Simulation summary

compound; symmetry; case; method; remark; result
β-gallium oxide; -; Fe diffusing interstitially, path: the lowest for long-range travel along one line, charge +3; DFT (PBEsol); not checked against measurements; migration energy ΔEm 0.59 eV
HCl/AlN(10-10) (1.1 molecules nm⁻² adsorbed on the clean surface); -; 0.93 nm² cell; r2SCAN+rVV10; -; number of broken back bonds per cell 0.0
m-hafnium oxide; -; Mo interstitial defect, charge +1, spin 1/2, about C1 symmetry; HSE06 hybrid DFT; -; "total hafnium spin population 0.03 electrons; total molybdenum spin population 0.78 electrons; total oxygen spin population 0.19 electrons"
the aqueous cleavage of the Si-O bond of Si(CH3)3-OSi(OH)3 (a cluster model of a silylated oxide or low-k film) by acetic acid; -; 3 further explicit waters, etchant at 1 mol/L, associative path; ωB97M-V/SMD//B3LYP-D4; this method missed its lab check; "ΔG‡ at 25 °C (maximum rise in G from the reactants or any prior minimum) 117.5 kJ/mol; log10 of the Eyring rate constant per bond (s⁻¹) at 25 °C and 1 M etchant -7.8; log k2 (Eyring, per bond, k2 in M⁻¹ s⁻¹, 25 °C, infinite dilution) -7.8"
gas-phase electron-impact ion-pair formation C4F10 + e⁻ → C2F5⁺ + C2F5⁻ + e⁻; -; parent molecule: decafluorobutane; r2SCAN-D4//ωB97X-D3(BJ); not checked against measurements; 0 K thermochemical limit for the reaction 11.05 eV
neutral loss of OAc on electron ionization of gaseous Ni(OAc)2 (products: Ni(OAc)⁺ + OAc + 2 e⁻); -; -; r2SCAN-D4//ωB97X-D3(BJ); "not checked against measurements; a ground state's spin is unsure"; 0 K thermochemical limit for the reaction 11.90 eV
amorphous gallium zinc oxide with an atomic Ga:Zn ratio of 1:5; -; "H atom (neighbours Ga at 1.59 Å (which has 3 O), Zn at 1.77 Å (3 O); nearest O at 2.73 and 2.84 Å) at an O vacancy holding two H (charge 0; as two H on metals; the missing O was bonded to 2 Ga and 1 Zn; nearest metals Ga at 1.7 Å, Zn at 1.9 Å, Ga at 2.9 Å, Zn at 3.4 Å and Zn at 3.6 Å)"; r2SCAN meta-GGA; "such values missed their lab check, which had only other elements; a learned potential made the glass; includes a lasting rearrangement of the glass"; "²H quadrupole coupling constant C_Q 0.090 MHz; EFG tensor asymmetry 0.15"
rhodium; No. 225; vacancy-mediated Ru diffusion, on Rh's site, paired with a vacancy of Rh; PBEsol on r2SCAN geometries; not checked against measurements; "3D migration barrier 2.38 eV; E_saddle,max (solute hops) − E_min (solute–vacancy pair) 2.38 eV; binding energy of the solute–vacancy pair (positive values mean binding) 0.00 eV"
gallium phosphide; -; Ga vacancy, charge -1, spin 1, about C3v symmetry, nucleus: P with 4 Ga at 2.36 to 2.39 Å, 3.91 Å from the atom with the most spin, mean of 6 alike; r2SCAN on HSE06 geometries; -; site spin magnetisation (Voronoi-cell integration) 0.042 electrons
atomic O adsorbed on fluorinated bixbyite In2O3(111), with 3.4 bridging F per nm²; -; coverage 0.56 per nm²; rev-vdW-DF2//r2SCAN+rVV10; "not checked against measurements; a bond of the surface opens"; "adsorption energy (negative if bound) -2.30 eV; adsorption energy per half O2 molecule consumed, free O2 as reference 0.79 eV"
gaseous Ga(OMe)3; -; name: trimethoxogallium; r2SCAN-D4//ωB97X-D3(BJ); not checked against measurements; "vertical IP 9.21 eV; adiabatic ionisation energy to the rearranged cation 8.74 eV; adiabatic electron affinity (EA_a) 0.89 eV; E(neutral) − E(anion) at the anion's equilibrium geometry 1.92 eV"
an Al dangling bond (backed by three N) near the interface of Si3N4 on the polar faces of Al0.25Ga0.75N; -; 0.7 Å into the Al0.25Ga0.75N from interface 1, the metal face, (0001), of Al0.25Ga0.75N against Si3N4, total charge 0, reaction: among the atoms of Al-H + HF, a step that breaks Al-H and N-H and forms H-H; r2SCAN+rVV10 + transition-state theory with a kT/h prefactor; "one path at one site in one model; a more direct path may be much lower; not checked against measurements"; "log10 of the zero-point-energy-corrected forward reaction frequency in Hz (s⁻¹) at 125 °C 11.0; log10 of the zero-point-energy-corrected forward reaction frequency in Hz (s⁻¹) at 400 °C 12.0; log10(k_rev/s⁻¹) with zero-point energy correction at 125 °C 7.9; log10(k_rev/s⁻¹) with zero-point energy correction at 400 °C 10.2"
aqueous-phase conversion of [TaO(OH)3(H2O)2] to [TaBr(OH)4(H2O)] with uptake of Br⁻ and H⁺ and release of H2O; -; -; ωB97M-V/SMD//B3LYP-D4 with 12 explicit outer waters plus a DLPNO-CCSD(T) correction found without them; not checked against measurements, and ωB97M-V/SMD's mean absolute error on binding constants is 1.8 log units; base-10 logarithm of the equilibrium constant at 25 °C -6.9
interstitial O in amorphous InGaZnO4; -; at a site where it rests at charge 0 as a peroxide ion, with O bonded to Ga at 1.91 Å, In at 2.63 Å, and O bonded to In at 2.17 Å, In at 2.24 Å, Fermi level at the conduction band minimum, against ½O2; r2SCAN meta-GGA; "a learned potential made the glass; not checked against measurements, and a related check on crystals missed; a single hole may be bound too weakly; one site in one model; includes a lasting rearrangement of the glass; a lower form of another sort isn't counted"; energy required to form the defect in charge state -1 0.10 eV
an antiparallel bilayer of SnSe2 sliding from AbC AcB to AbC BaC stacking; -; sites lettered from the bottom, anions in capitals; rev-vdW-DF2; "not checked against measurements; sensitive to the choice of valence shells"; "binding energy per area between adjacent layers 18.76 meV/Å^2; energy barrier to lateral sliding of the layers 25.88 meV per unit cell; area-normalised energy barrier to interlayer sliding 2.028 meV/Å^2; maximum interlayer shear stress 461 MPa"
excess Ru atom in non-crystalline ZrO2; -; mean over cells' lowest sites; DD-PBE0 on r2SCAN geometries; "not checked against measurements; a learned potential made the glass"; "(4+/3+) thermodynamic transition level above the valence band edge 2.12 eV; (3+/2+) thermodynamic transition level above the valence band edge 2.75 eV; (2+/+) thermodynamic transition level above the valence band edge 3.65 eV; (+/0) thermodynamic transition level above the valence band edge 3.89 eV; (0/−) thermodynamic transition level above the valence band edge 4.65 eV"
a-InGaZnO (In:Ga:Zn = 1:1:2); -; Ga atom (bonded to 4 O at 1.80 to 1.89 Å), defect-free, quenched sample 5; r2SCAN meta-GGA; "such values missed their lab check; a learned potential made the glass; the sign means little, as η is near 1"; "nuclear quadrupole coupling constant C_Q of ⁷¹Ga -14.9 MHz; EFG tensor asymmetry 0.91"
tetragonal P4mm BaTiO3(001) ferroelectric capacitor with V(001) electrodes under short-circuit boundary conditions; -; 16 cation planes thick, ending in TiO2 below and BaO above, bcc V strained to fit the film, abrupt single-domain model, polarized away from the top interface, planes counted from the interface that the polarization points away from; r2SCAN+rVV10; "not checked against measurements; the electrode is strained by up to 5.9%"; "local density of states at the Fermi energy in cation plane 7 0.0030 per eV per cation; local density of states at the Fermi energy in cation plane 8 0.19 per eV per cation; local density of states at the Fermi energy in cation plane 9 0.0023 per eV per cation; local density of states at the Fermi energy in cation plane 10 0.17 per eV per cation; local density of states at the Fermi energy in cation plane 11 0.0024 per eV per cation; local density of states at the Fermi energy in cation plane 12 0.21 per eV per cation"
gas-phase CF3OCH3 fragmenting into CF3OCH2 and atomic hydrogen; -; parent molecule: methyl trifluoromethyl ether; ωB97M-V//ωB97X-D3(BJ); not checked against measurements; BDE(0 K) 4.26 eV
an isolated pair of neutral Cu and In atoms; -; lowest electronic state found, the interaction energy over the bare nuclei's repulsion; scalar-relativistic r2SCAN; not checked against measurements; "screening function φ(0.3 Å) 0.130; screening function φ(0.35 Å) 0.102; screening function φ(0.4 Å) 0.0810; screening function φ(0.45 Å) 0.0657; screening function φ(0.5 Å) 0.0522; screening function φ(0.6 Å) 0.0331"
a-InGaZnO (In:Ga:Zn = 2:1:1); -; "O atom (bonded to 1 In, 1 Ga and 2 Zn; 3.03 Å from the defect) at an O vacancy holding one H (charge -1; as H on metal; the missing O was bonded to 3 In and 1 Zn; nearest metals Zn at 1.8 Å, In at 2.2 Å, In at 2.7 Å, In at 2.8 Å and In at 3.4 Å)"; HSE06 on r2SCAN geometries; "such values missed their lab check; a learned potential made the glass; it may ionize in a larger cell; metals trap two of the electrons, and in HSE06 such forms are almost never as stable as charge +1"; ¹⁷O quadrupolar coupling constant C_Q 2.62 MHz
bare W(110) substrate; -; ordered monolayer of the phosphonic acid C12H27O3P (R-PO(OH)2 → RPO3H* + ½ H2, R = dodecyl); BEEF-vdW on rev-vdW-DF2 geometries; "not checked against measurements; a small difference, which magnifies errors"; "reaction energy ΔEr per molecule inserted into the monolayer (from 3.54 to 4.04 molecules/nm², negative if downhill) -2.5 eV; reaction energy ΔEr per molecule inserted into the monolayer (from 4.04 to 4.72 molecules/nm², negative if downhill) -3.7 eV"
single Ge adatom on bare Ge(100), with buckled dimers (p(2×2)); -; -; HSE06//r2SCAN+rVV10; the same calculation in r2SCAN+rVV10 missed its lab check on barriers; "minimum activation energy for surface diffusion by hopping 0.598 eV; second-lowest directional hopping barrier for surface diffusion 1.185 eV"
an isolated pair of neutral Na and Os atoms; -; lowest electronic state found, classical scattering by the repulsive part of the potential, by centre-of-mass energy; scalar-relativistic r2SCAN; not checked against measurements; "σm at 100 eV 3.62 Å²; σm at 300 eV 2.17 Å²; σm at 1000 eV 1.12 Å²; σm at 3000 eV 0.560 Å²"